Simulation summary

At the DFT (r2SCAN) level, a (100) slab of Co₆Pd [I4/mmm] (film 5.1 angstroms in thickness) shows a net magnetic moment of 1.72 μB/atom.
At the BEEF-vdW level, MgFeF₄ [C2/c] shows a net magnetic moment of 0.67 μB/atom.
At the hybrid DFT (HSE06) level, LiTiTe₂ [P3̄m1] shows a net magnetic moment of 0.25 μB/atom.
At the AM05 level, MnFePd₄Al₈ [P2/m] shows a net magnetic moment of 0.18 μB/atom.